{"formula": "ZrPd3Te2Se6", "sg": "P1", "xc": "r²SCAN", "density of states within about 0.4 eV of the Fermi level [states/eV per atom]": 0.324}
{"formula": "Ta2NbW5", "sg": "Cmmm", "xc": "WC", "remark": "doubtful: it includes the strain energy of another functional's geometry", "energy of formation [eV/atom]": -0.09}
{"formula": "Ti2Ta3Si4", "sg": "P21/c", "xc": "PET-OMat-S (machine-learned potential)", "volume [Å³/atom]": 15.8}
{"formula": "B20 CrSi", "case": "biaxially strained by -1.5% in the (111) plane", "xc": "r²SCAN", "remark": "doubtful", "energy relative to the unstrained cell [meV/atom]": 7.677}
{"formula": "Sr2MgSe3", "sg": "P-3m1", "case": "lattice parameters set to Sr2MgS3 values", "xc": "DFT-LDA", "mean electron mass [m_e]": 0.33}
{"formula": "MnNi2P", "sg": "P4/mmm", "xc": "SOGGA11", "net moment [μB/atom]": 0.00}
{"formula": "PdN2F14", "sg": "I4/m", "xc": "DFT-LDA", "volume [Å³/atom]": 10.6}
{"formula": "Ta3MoCo2Cu2", "sg": "P4mm", "xc": "DFT-LDA", "density of states within about 0.2 eV of the Fermi level [states/eV per atom]": 1.079, "spin polarisation near the Fermi level [%]": -2.39, "largest spin moment on one atom [μB]": 0.420}
{"formula": "ScTaBi", "sg": "I4/mmm", "xc": "r²SCAN", "density of states within about 0.2 eV of the Fermi level [states/eV per atom]": 0.632}
{"formula": "C4H4N6S5", "sg": "P21/c", "xc": "HSE06+D3", "volume [Å³/atom]": 12.6}
{"formula": "FeCu2Ga", "sg": "P4/mmm", "xc": "GGA-PBEsol", "density [g/cm³]": 8.922, "mean distance to the nearest neighbour [Å]": 2.503, "lattice constant a [Å]": 3.540, "lattice constant c [Å]": 3.751, "mean distance from the Cu site to its 12 nearest neighbours [Å]": 2.554}
{"formula": "Ba2CuNi3P8", "sg": "P-4m2", "case": "uniaxially strained by -1.2% along [110]", "xc": "r²SCAN", "computed band gap [eV]": 0.00}